Computed values

HfO2 (space group No. 29), Sr substituting for Hf adjacent to an O-site vacancy by r²SCAN (remark: the host may rearrange around Sr_Hf–v_O(+2)) => metastable transition level above valence band (+2/+1) -0.38 eV